{"compound": "Ni5Al3Si7", "space_group": "C2", "method": "r²SCAN", "formation energy from the elements [eV per atom]": -0.49}
{"compound": "Ga1 Ni2 Y2", "space_group": "Immm, no. 71", "method": "r²SCAN", "V/N [Å^3/atom]": 18.4}
{"compound": "ordered BSe0.5S0.5", "space_group": "P3m1, no. 156", "method": "r²SCAN", "D_calc [g/cm^3]": 3.47, "energy relative to the most stable decomposition products [meV/atom]": 43, "cohesion energy [eV per atom]": 4.76}
{"compound": "Mg1 O1", "expt.": "density 3.6 g/cm³ (periclase, 298 K), cohesive energy 5.225 eV per atom", "method": "r²SCAN", "D_calc [g/cm^3]": 3.63, "energy relative to the most stable decomposition products [meV/atom]": -1584, "cohesion energy [eV per atom]": 5.26}
{"compound": "TmPtAs", "space_group": "P63/mmc", "method": "r²SCAN", "remark": "4f moments left out", "net spin moment [μB per atom]": 0.00}
{"compound": "GaAs containing 10^17 Zn atoms/cm³, grown at 550 °C and anion richness 0.3 (0 = anion-poor, 1 = anion-rich)", "method": "r²SCAN", "remark": "an upper limit", "compensating charge density (log10 of the value in cm⁻³)": 12}
{"compound": "Er8 H8 Li2 S9", "space_group": "R3m, no. 160", "method": "r²SCAN", "formation energy from the elements [eV per atom]": -1.74}
{"compound": "BaCdOSe", "space_group": "P63mc", "system": "face: (1 1 6)", "method": "r²SCAN, with faces that a learned potential relaxed and DFT didn't", "energy of formation of a 5 nm nanocrystal based on surface slabs optimised with an ML potential instead of DFT [eV per atom]": -1.738}
{"compound": "GaP on Si7Ge at +2.2% strain, cation first, with Ga–Si pairs", "method": "r²SCAN", "remark": "positive if it keeps its carrier in the second material", "valence band edge offset [eV]": 1.17, "conduction band offset (CBO) [eV]": -0.139}
{"compound": "wurtzite-derived Zn3MoN4", "method": "r²SCAN", "formation energy from the elements [eV per atom]": -0.36}
{"compound": "α-PbO2", "expt.": "PbO2 (β, P42/mnm): optical gap 1.7 eV", "method": "HSE06", "computed E_gap [eV]": 0.28}
{"compound": "Fe1 La2", "space_group": "P42/mnm, no. 136", "system": "(2 1 0) surface, spin-paired calculation", "method": "PBE", "specific surface energy [J/m²]": 0.59}
{"compound": "HoScBr2Cl4", "space_group": "F222", "system": "(110) surface", "method": "r²SCAN+rVV10", "adsorption energy of CO calculated with this run's functional [eV]": -0.71}
{"compound": "TiCoNi2", "space_group": "Ama2", "method": "r²SCAN", "max. atomic moment [Bohr magnetons]": 1.21, "μ_0M [T]": 0.24, "magnitude of the spin polarisation of the Fermi-level density of states [%]": 50, "energy advantage of parallel spin alignment over the best alternative arrangement [meV per magnetic atom]": 37.3}
{"compound": "Ga1 La1 Pd2", "space_group": "Pnma, no. 62", "method": "r²SCAN", "formation energy from the elements [eV per atom]": -0.90}
{"compound": "spinel MgRh2O4", "system": "(1 0 0) surface", "method": "r²SCAN+rVV10", "remark": "may be polar", "specific surface energy [J/m²]": 2.15}